Computed values

r2SCAN+U+rVV10 predicts that VCo2O4 (No. 141) has a calculated density of 5.31 g/cc and a ΔE vs. competing phases of 46 meV/atom.
r2SCAN+rVV10 gives SnGaCa (No. 156) an average volume per atom of 25.6 Å3/atom.
GGA-PBE gives Eu2PCl (No. 166) a formation enthalpy of -1.73 eV/atom.
HSE predicts that Ag2SnSe3 (Cc) has a computed band gap of 1.22 eV. Measurements on Ag2SnSe3 (phase not stated) find a band gap of 0.81 eV (293 K, photoelectric measurements).